We ran r2SCAN with HSE06 band edges on Cl on O's site in Ca(OH)Cl [P63mc] and found that its (−/+) transition level above the valence band is 4.16 eV and its (−/+) transition level below the conduction band is 2.73 eV.

When Sc vacancy in Sc4C3 [I-43d] is calculated with r2SCAN with HSE06 band edges, the (3−/3+) transition level above the valence band is 0.19 eV and the (3−/3+) transition level below the conduction band is 0.82 eV.

When the (100) surface of intermetallic Y3Ni4Al2 [C2/m] (a half layer of Y termination above Ni) is calculated with r²SCAN, the outward displacement of the outermost Y atoms relative to the slab centre is -0.36 Å.

We ran r²SCAN on the (001) surface of platinum germanide (Pt3Ge) [I4/mcm] (a half layer of Pt termination above PtGe) and found that its outward displacement of the outermost Pt atoms relative to the slab centre is -0.43 Å.